Simulation summary

amorphous Al2O3 with 7.2 OH per nm², Br atom (bonded to Si; Br-Si 2.21 Å; one of 2 alike) of intact adsorbed SiBr4, coverage 0.90 per nm² / PBEsol ΔSCF on r2SCAN+rVV10 geometries (remark: its lab check passed, but had no case like this; one small patch, and a learned potential made the glass; the surface is metastable, as it has a lower form; at best metastable, as a reacted form is lower) / E$_B$(Br 3d5/2) (adsorbate-free surface E$_{vac}$ = 0, calibrated to one experimental line) 74.58 eV
monoclinic hafnium oxide, vacant O site adjacent to F on the O site (Va$_{\mathrm{O}}$–F$_{\mathrm{O}}$), O sites with 3 Hf ligands, mean bond length 2.08 Å, and 3 Hf ligands, mean bond length 2.08 Å, net spin moment 1 μB when the charge is +2 and 0 μB when it is +1, metastable geometry at charge +1 / DD-r2SCAN (remark: the pair isn't bound at some charges; such values missed their lab check) / lattice relaxation energy in charge state +2, starting from the relaxed structure of charge state +1 1.12 eV / Huang–Rhys factor S for relaxation in charge state +2 from the geometry of charge state +1 37 / ħΩ (charge +2, +2/+1 configuration coordinate) 25 meV / lattice relaxation energy in charge state +1, starting from the relaxed structure of charge state +2 1.05 eV / Huang–Rhys factor S for relaxation in charge state +1 from the geometry of charge state +2 35 / ħΩ (charge +1, +2/+1 configuration coordinate) 24 meV
native copper oxide modeled as Cu$_2$O(100) with 5.6 bridging OH nm⁻², butanal adsorbed, cell footprint 1.43 nm² / r2SCAN+rVV10 (remark: not checked against measurements) / E$_{ads}$ of the molecule (negative = bound) -0.75 eV
Ti(NMe2)4 adsorbed on a free sheet of graphene, intact molecule, surface coverage 0.77 nm^-2 / rev-vdW-DF2//r2SCAN+rVV10 (remark: not checked against measurements) / energy of adsorption, negative when adsorption is favorable -0.62 eV
InGaZnO$_4$ (space group R3m) doped with 3.1×10²¹ cm⁻³ Sc on 25% of the Zn sites, crystal with separate Ga and Zn layers, neutral dopants in a periodic supercell, undoped r2SCAN lattice parameters, without SOC / r2SCAN meta-GGA (remark: not checked against measurements; the valence band edge is ill-defined) / shift on doping of the fourth-lowest level into which the valence band edge splits 5.648 eV / spectral weight of the fourth-lowest level into which the valence band edge splits 8.0 %
Al7 B1 N8 (space group Cm), interstitial Mg (Mg$_{\mathrm{i}}$), alloy with an ordered atomic arrangement / HSE06 hybrid DFT (remark: a lower state may be missing; the carriers may be the host's own; a further charge may be stable; this method missed its lab check) / highest stable charge state 2 e
the reaction CH3NH* → CH2NH* + H* on Mo(110) / rev-vdW-DF2 / d$_{TS}$(C-H), breaking bond 1.57 angstrom / rigid-slab imaginary frequency at the first-order saddle point, given as a positive number 902 1/cm / q$_{Bader}$(ads) at the TS -0.62 e / zero-point energy correction to the forward activation energy -0.15 eV
HexSH adsorbed on W(110), with half a layer of O in threefold hollows (2×1), coverage 0.88 per nm², reacted: split into C6H13S (on W) and H (on W), 1 S-H bond opened / rev-vdW-DF2 (remark: not checked against measurements; other products may be lower) / ΔE$_{ads}$, reactive, from the gas phase (exothermic < 0) -2.66 eV
gas-phase dissociation GeCl3(NMe2) → GeCl2(NMe2) + Cl / B2GP-PLYP-D3(BJ)//ωB97X-D3(BJ) (remark: not checked against measurements) / dissociation energy at 0 K 3.75 eV
gaseous MoBr2(CO), name: dibromo(carbonyl)molybdenum / ωB97M-V//ωB97X-D3(BJ) / Mo 4d contribution to the orbital occupied by the extra electron at the optimized anion geometry 64 % / C 2p contribution to the orbital occupied by the extra electron at the optimized anion geometry 18 % / O 2p contribution to the orbital occupied by the extra electron at the optimized anion geometry 16 % / root-mean-square radius of the excess electron's orbital at the optimized anion geometry 1.6 angstrom
otherwise clean Si(001)-2×1, strained by +3.0% in its plane, reaction Cl* + H* → HCl(g) (recombinative desorption) at neighbouring atoms of two dimers in one row (Si-Cl and Si-H), 2.51 nm² cell / RPBE//r2SCAN+rVV10 (remark: not checked against measurements; a bare dimer is flat rather than buckled in some state; on this stretched face a flat dimer may be lower) / reaction energy to the separated products 2.32 eV / energy change of reaction up to the adsorbed products 2.17 eV / desorption energy of the volatile product 0.15 eV
diniobium nitride (space group P$\bar{3}$1m), Ni on the N site (Ni$_{\mathrm{N}}$), energetically preferred site among the inequivalent ones / r2SCAN meta-GGA / q$_{Bader}$(Ni) -1.52 e / μ(Ni) 0.0 μ_B / V$_{rel}$ 11.8 Å³ / closest Ni-Nb contact 2.35 angstrom
amorphous Ga-Zn mixed oxide with a molar Ga-to-Zn ratio of 5:1, Ga atom (neighbours O at 1.86, 1.91 and 1.91 Å; H at 1.95 Å; nearest metal Ga at 2.96 Å; 1.69 Å from the defect) with the most spin in its sphere at an O vacancy holding one H (charge 0; as H on metal; the missing O was bonded to 3 Ga; nearest metals Ga at 1.7 Å, Ga at 2.2 Å, Ga at 2.3 Å, Zn at 3.2 Å and Ga at 3.5 Å) / HSE06 on r2SCAN geometries (remark: not checked against measurements; a learned potential made the glass; this method's Ga and In couplings were 30 to 70% too small in two measured radicals; the isotropic part lacks core polarization; this form is never the stable one in HSE06) / isotropic hyperfine parameter for ⁶⁹Ga 2810 MHz / principal ⁶⁹Ga hyperfine coupling constant of smallest magnitude 2747 MHz / principal ⁶⁹Ga hyperfine coupling constant of intermediate magnitude 2749 MHz / principal value of A(⁶⁹Ga) with the largest magnitude 2932 MHz
reaction Ru(EtCp)(dmpd)* → Ru(EtCp)* + dmpd* on Ru(0001) precovered with 0.6 dmpd per nm², 1.59 nm² cell, dmpd: 2,4-dimethylpentadienyl / optB88-vdW//rev-vdW-DF2 (remark: the same calculation in rev-vdW-DF2 missed its lab check on clean surfaces' barriers; the path may rise further; any barrier to entering the layer is left out; only an estimate, as no saddle converged; further bonds break past the saddle) / E$_{TS}$ relative to the gas-phase reactant -0.32 eV
(001)Si/SiO$_2$ structure at 1.5% equibiaxial compressive strain, Si atom (bonded to 1 H at 1.70 Å and 4 Si at 2.32 to 2.46 Å; bonded to the added H; 7.9 Å into the Si from the interface) at interstitial H (charge -1; 9.0 Å into the Si from the interface) in a stack / HSE06 ΔSCF (remark: atoms' shifts narrowly missed their lab check; one small model of the interface; the frozen core made Si's shifts 12% too large in test molecules) / Si 2p binding energy shift with respect to the same atom without the defect -0.43 eV
Co(CH3CH(CH2)NC(CH3)NCH(CH3)CH3)(iPr-amd) adsorbed on Co/Si-terminated CoSi(100), iPr-amd: N,N'-diisopropylacetamidinate / RPBE//rev-vdW-DF2 (remark: the same calculation in rev-vdW-DF2 missed its lab check) / formation energy w.r.t. Co(s) + CH$_4$(g) + NH$_3$(g) + H$_2$(g) 18.35 eV